First-principles data

Task: estimate the r2SCAN+rVV10 result for the reaction Ru(dmbd)(CO)3 → C9H9O3Ru* + H* (by C-H scission; Ru(dmbd)(CO)3 = tricarbonyl(2,3-dimethylbutadiene)ruthenium) at a full inhibitor layer of aniline (bound by aniline → C6H6N* + ½ H2; 1.9 per nm²) on clean (0001) surface of ruthenium (1.57 nm² surface unit cell) (remark: not checked against measurements; other bonds change too).
Answer: final-state energy with products adsorbed, relative to reactants at infinite separation -3.00 eV

Q: What does ωB97M-V//r2SCAN+rVV10 give for the reaction Ge-H* + GeH4 → Ge-GeH3* + H2 on Si0.5Ge0.5(100)-(2×1):H (1 H per dimer atom) (1.22 nm² surface unit cell) (remark: not checked against measurements; one random arrangement of the alloy)?
A: The final-state energy with products adsorbed, relative to reactants at infinite separation is -0.38 eV, the reaction energy including product desorption, relative to the separated reactants is -0.36 eV and the gaseous product desorption energy is 0.02 eV.

Task: estimate the HSE06-D3(BJ)//r2SCAN+rVV10 result for the etch step (*O)3SiF + HF(g) → (*O)2SiF2 + *OH (HF breaking the Si-O back bond) on amorphous SiO2 with 1.4 free OH per nm² (at the Si that starts bonded to F at 1.58, O at 1.63, O at 1.63 and O at 1.65 Å, whose 1.65 Å bond breaks, 1.45 nm² cell) (remark: not checked against measurements; one patch of a glass that a learned potential made; one site of one small amorphous model; other bonds change too; the surface is metastable, as it has a lower form).
Answer: relative energy of the product (separated reactants = 0) -2.04 eV

Q: What does rev-vdW-DF2 on r2SCAN+rVV10 geometries give for the reaction Si-O + H2O → Si-OH + H-O of one molecule with one Si-O bond in a-ZrSiO4 (scission of one typical 1.64 Å bond, first shell of attacked Si: 4 O, of departing O: 1 Si + 2 Zr, O-centered angles involving this bond 113° and 132°) (remark: the same calculation in r2SCAN+rVV10 missed its lab check on reaction energies; a learned potential made the glass; other bonds change too; the search is unsure in glasses with a metal)?
A: The ΔE_rxn (vs. free molecule + empty glass, negative = favourable) is 0.23 eV.

Q: What does r2SCAN+rVV10//rev-vdW-DF2 give for the loss of one Cl atom from adsorbed RhCl(CO) to the Rh(211) surface, leaving Rh(CO)* and Cl* (remark: this method puts whole depositions too far uphill; the slab's lower magnetic state isn't used)?
A: The reaction energy relative to isolated adsorbed species, without coadsorbate interactions is -0.11 eV.

Q: What does rev-vdW-DF2 give for the reaction Mo(C6H6)* → Mo(cyclo[CCHCHCHCHCH])* + H* on Mo(111) (remark: this method puts whole depositions too far uphill)?
A: The reaction energy relative to isolated adsorbed species, without coadsorbate interactions is -0.16 eV.

Q: What does RPBE//rev-vdW-DF2 give for Al(N(CH3)2)Cl_ads → Al(N(CH3)2)_ads + Cl_ads on RuAl(100) (Al termination) (remark: this method puts whole depositions too far uphill)?
A: The reaction energy relative to isolated adsorbed species, without coadsorbate interactions is 0.15 eV.

Q: What does optB88-vdW//rev-vdW-DF2 give for the reaction of adsorbed Al(CH3CH(CH2)CH3)3 with adsorbed ScI3 to give adsorbed Al(CH3CH(CH2)CH3)3I and ScI2 on the Al/Sc-terminated (111) surface of Al3Sc (remark: this method puts whole depositions too far uphill; an adsorbate has partly split)?
A: The reaction energy relative to isolated adsorbed species, without coadsorbate interactions is 1.01 eV.

Q: What does rev-vdW-DF2 give for the dissociation of SiClOC(CH3)(CHC(CH3)(O))* into acac* and SiCl* on Si-terminated IrSi(011) (b < a < c setting) (acac: acetylacetonate) (remark: not checked against measurements)?
A: The reaction energy relative to isolated adsorbed species, without coadsorbate interactions is 0.76 eV.

Task: estimate the r2SCAN+rVV10 result for the etch step *AlCl + *Cl → AlCl2(g) (the Al is an adatom, and takes Cl from the terrace) on NiAl(110) with 1.1 Cl per square nanometre adsorbed on its terrace (surface unit cell of 0.92 nm²) (remark: not checked against measurements; the open-shell product is less sure).
Answer: energy of reaction with the products at infinite separation 2.86 eV and energy change on desorption of the gaseous product 3.19 eV

Task: estimate the optB88-vdW//rev-vdW-DF2 result for the reaction SiHBr3* → SiBr3* + H* on Si-terminated C49-TiSi2(021) (axes a < c < b) (remark: not checked against measurements).
Answer: reaction energy relative to isolated adsorbed species, without coadsorbate interactions -0.86 eV

Task: estimate the rev-vdW-DF2 result for the reaction Hf(N(CH3)2)2(NH)* → Hf(N(CH3)2)(NH)* + N(CH3)2* on Hf/N-terminated HfN(100) (remark: this method puts whole depositions too far uphill; the program warned about an electronic state).
Answer: reaction energy relative to isolated adsorbed species, without coadsorbate interactions 0.52 eV

Task: estimate the optB88-vdW//rev-vdW-DF2 result for the reaction tmeda* → CH3N(CH2)CH2CH2N(CH3)CH3* + H* on Al/Co-terminated CoAl(110) (tmeda: tetramethylethylenediamine) (remark: not checked against measurements).
Answer: reaction energy relative to isolated adsorbed species, without coadsorbate interactions -0.19 eV

Task: estimate the optB88-vdW//r2SCAN+rVV10 result for the reaction [C2H3O2]* + WF6 → F* + [C2H3O2]WF5 at a full inhibitor layer of acetic acid (bound by AcOH + NH2* → C2H3O2* + NH3; 4.3 per nm²), less one molecule per cell, on a-Si3N4 surface bearing 4.3 NH2 groups and 4.3 NH groups per nm² (1.16 nm² surface unit cell) (remark: not checked against measurements; its edge-sharing tetrahedra may be unusually reactive; one patch of a glass that a learned potential made; the slab has a lower form).
Answer: reaction energy including product desorption, relative to the separated reactants 0.02 eV

Task: estimate the RPBE//r2SCAN+rVV10 result for the etch step (*Si)2(*SiH)CH + F2(g) → (*Si)2CHF + *SiHF (F2 breaking the C-Si dimer bond; C in place of the reacting Si atom) on H-Si(100) surface (2×1, 1 H on each dimer atom) (1.18 nm² supercell) (remark: not checked against measurements; the product probably lies well above its usual form).
Answer: relative energy of the product (separated reactants = 0) -5.45 eV

Q: What does optB88-vdW//rev-vdW-DF2 give for the decomposition SiFI3* → SiI3* + F* over Si-terminated PtSi(011), indexed with b < a < c (remark: not checked against measurements; a pose with a barely broken bond is lower)?
A: The reaction energy relative to isolated adsorbed species, without coadsorbate interactions is -1.44 eV.

Task: estimate the r2SCAN+rVV10//rev-vdW-DF2 result for the elementary step SiF2I2* → SiF2I* + I* at the Ni/Si-terminated (111) surface of NiSi (remark: not checked against measurements).
Answer: reaction energy relative to isolated adsorbed species, without coadsorbate interactions -1.85 eV

Q: What does rev-vdW-DF2 give for the loss of one O atom from adsorbed HCO to the Ir(111) surface, leaving CH* and O* (remark: not checked against measurements)?
A: The reaction energy relative to isolated adsorbed species, without coadsorbate interactions is -0.29 eV.

Task: estimate the rev-vdW-DF2 result for surface decomposition of SiH3Cl* to SiH2Cl* + H* on the Si termination of NbSi2(10-12) (remark: not checked against measurements).
Answer: reaction energy relative to isolated adsorbed species, without coadsorbate interactions -0.48 eV

Q: What does r2SCAN+rVV10//rev-vdW-DF2 give for the elementary step hfac* → CF3C(O)CC(CF3)O* + H* over Cu(111) (hfac: hexafluoroacetylacetonate) (remark: not checked against measurements)?
A: The reaction energy relative to isolated adsorbed species, without coadsorbate interactions is 0.22 eV.

Q: What does r2SCAN+rVV10//rev-vdW-DF2 give for surface decomposition of CH2C(CH)O* to CH2CCH* + O* on the Si termination of NiSi2(111) (remark: not checked against measurements)?
A: The reaction energy relative to isolated adsorbed species, without coadsorbate interactions is 0.52 eV.